Simulation summary

Within r²SCAN+rVV10, TiCl4 adsorbed on Ge(111), with one H on each top Ge atom (coverage 0.80 per nm², intact) (remark: the gap nearly closes, so it's sensitive to the cell and method) is found to have a d_min(Ti_ads···H_surf), nonbonded of 2.74 Å and a largest Δd(Ti-Cl) on adsorption of 0.008 Å.